Computed values

At the PET-OMat-S (machine-learned potential) level, MnFe11Ir4 [Pm-3m] ((001) biaxial strain, ε = -0.8%) shows an energy relative to the unstrained structure of 1.175 meV/atom and an average in-plane stress (tensile positive) of -1.833 GPa. At the r2SCAN+rVV10 level, Sc5Hf3N8 [R-3m] (remark: doubtful: it includes the strain energy of another functional's geometry) shows an E_f of -2.2 eV per atom.